First-principles data

| formula | symmetry | case | method | remark | result |
|---|---|---|---|---|---|
| rhombohedral strontium manganese oxide Sr3Mn2O8 (01-12) | R-3m, rhombohedral | O-terminated, with Sr, O and Mn beneath | r²SCAN+U | - | surface energy γ 0.8 J m⁻² |
| hexagonal zinc telluride ZnTe | P63mc, hexagonal | N(Te), Wyckoff position 2b at (1/3, 2/3, 0.47) | r²SCAN+rVV10 with HSE06 band edges | - | ε(-/0) − E_v 0.08 eV; E_c − ε(-/0) 2.24 eV |
| cubic K2SiF6 | Fm-3m | (111) surface, ending in K over 3 F | r2SCAN | - | out-of-plane displacement of outer potassium atoms (positive away from the slab centre) -0.13 Å |
| CdI2-type MgI2 (10-11) | - | I-terminated, with Mg beneath | r²SCAN+rVV10 | - | out-of-plane displacement of outer iodine atoms (positive away from the slab centre) 0.02 Å |
| cubic Mg-Ta-Al compound Mg3Ta2Al18 (111) | Fd-3m, cubic | terminated by 6 Al, with 3 Al beneath | r2SCAN | - | work function 4.2 eV |
| tetragonal cobalt boride Co2B | I4/mcm, tetragonal | dilute Ba(Co) | r2SCAN | with a chemical potential of 0.0 eV for the replaced atom | heat of solution ΔH_sol from the pure element 9.09 eV |
| cubic Zn4Te3Se | P-43m, cubic | excess electron self-trapped as a small polaron | r²SCAN+rVV10 | no self-trapped carrier was found | self-trapping energy E_ST 0.00 eV |
| Pb0.933Ag0.067Se | Fm-3m, cubic | randomly substituted solid solution | r²SCAN+rVV10 | - | mean atomic volume 28 A^3/atom |
| Ca2Mg2GeSi | P4mm | N on Ge's site | r²SCAN with HSE06 band edges | - | ε(0/+) − E_v 0.36 eV; E_c − ε(0/+) 0.14 eV |
| Ag2ZrTe3 | C2/m | (100) surface, ending in Ag over Te, from the bulk band edges | r²SCAN+rVV10 | - | CBM depth below vacuum 4.1 eV |
| rhombohedral sodium titanium chloride Na2TiCl6 | R-3, rhombohedral | - | r²SCAN+rVV10 | - | exfoliation energy per unit area 10.9 meV/Å^2; E_exf per atom 47 meV per atom; single-layer ionisation potential 8.36 eV; electron affinity (EA) of a single layer 5.64 eV; layer thickness between outermost atomic planes 2.74 Å |
| triclinic cesium lithium titanium oxide Cs3LiTi7O16 | P1, triclinic | Ti(Li) | r²SCAN with HSE06 band edges | further charges may be stable | ε(2+/3+) − E_v 3.64 eV; E_c − ε(2+/3+) 0.92 eV |
| Y3BiO3 | C2/m | (100) surface, ending in O over YBi | r2SCAN | - | work function 2.2 eV |
| orthorhombic strontium magnesium fluoride SrMgF4 | Cmc21, orthorhombic | excess electron self-trapped as a small polaron | r2SCAN | - | self-trapping energy E_ST 0.13 eV; trap level below the conduction band edge 2.56 eV; lattice deformation energy 2.43 eV |
| monoclinic zirconium nitride Zr8N7 (20-1) | C2/m, monoclinic | Zr4N3-terminated, with Zr4N4 beneath and, on the other side, Zr4N4-terminated, with Zr4N3 beneath | r2SCAN | - | mean E_surf 1.61 J m⁻²; mean tensile surface stress τ (in-plane average) 3.9 N/m |
| monoclinic aluminum sulfide AlS | C2/m, monoclinic | - | r²SCAN+rVV10 | - | exfoliation energy per unit area 13.9 meV/Å^2; E_exf per atom 44 meV per atom; single-layer ionisation potential 5.26 eV; electron affinity (EA) of a single layer 3.22 eV |
| orthorhombic mercury zinc selenide HgZnSe2 | Pna21, orthorhombic | Se(Hg) | r²SCAN+rVV10 with HSE06 band edges | - | no. of unpaired electrons for defect charge +2 0.00; no. of unpaired electrons for defect charge +1 1; no. of unpaired electrons for defect charge 0 0.00 |
| Mg4Se3S | Pmn21 | self-trapped electron | r²SCAN+rVV10 | no self-trapped carrier was found | self-trapping energy E_ST 0.00 eV |
| Mn2Au5 | C2/m | (001) surface, ending in half a plane of Au over Au, Mn, Au, Au and Mn | r2SCAN | - | out-of-plane displacement of outer gold atoms (positive away from the slab centre) -0.16 Å |
| orthorhombic terbium rhodium oxide TbRhO3 (100) | Pnma, orthorhombic | terminated by 2 O, with Tb beneath, from the bulk band edges | r2SCAN | 4f levels left out | ionization potential 4.8 eV |
| orthorhombic potassium sodium telluride KNaTe | Pnma, orthorhombic | F(Te) | r²SCAN+rVV10 with HSE06 band edges | - | ε(0/+) − E_v 2.04 eV; E_c − ε(0/+) 0.85 eV |
| hexagonal Nd-Ag-Pb compound NdAgPb (10-12) | P63mc, hexagonal | Pb-terminated, with Ag and 2 Nd beneath | r2SCAN | - | work function 3.8 eV |
| trigonal GeO2 | P3121, trigonal | interstitial Al (Al(i)) diffusion, α-quartz, triply positive | r2SCAN | - | migration energy along [0 0 1] 0.40 eV; upper limit on E_mig for 3D diffusion 1.36 eV |
| hexagonal Lu-Ag-Pb compound LuAgPb (0001) | P-62m, hexagonal | Ag3Pb2-terminated, with Lu3Pb beneath and, on the other side, Lu3Pb-terminated, with Ag3Pb2 beneath | r2SCAN | - | mean E_surf 1.18 J m⁻²; mean tensile surface stress τ (in-plane average) 1.6 N/m |